1. TaTi₂GeSi₅ in C2: PET-MAD-S 1.6 (machine-learned potential) (remark: without LO-TO splitting) top zone-centre optical mode 374 cm-1
2. Cd₂MgSTe₂ in P3m1: N12 lowest optical phonon frequency at Γ (imaginary shown as negative) 28.79 cm-1
3. Ti₂PbO₅ in Pmmn, at 1.5 GPa: r²SCAN a 3.776 Å, cell length b 11.60 Å, mass density 6.132 g/cm^3, average distance from each atom to its closest neighbor 1.905 Å, distance from titanium to the closest atom in its first coordination shell 1.702 Å, distance from Ti to its farthest first-shell neighbor 2.017 Å
4. Cu2FeI4 in I-42m: TASK maximum local spin moment 3.487 Bohr magnetons
5. Ga₂AgTi₃ in P4/mmm: PBEsol ΔHf -0.36 eV per atom
6. AlMoV₄ in P4/mmm: HISS electronic density of states near the Fermi level (within about 0.2 eV) 0.531 states/eV per atom
7. AlSb in P63/mmc: LAK calculated bandgap energy 0.00 eV; vs expt.: AlSb (F-43m): band gap = 1.63 eV (300 K, bulk)
8. MgCuCaSi₂ in I4̄m2, on the lattice of CaAgMgSi2: MS-PBEl electronic density of states near the Fermi level (within about 0.2 eV) 0.210 states/eV per atom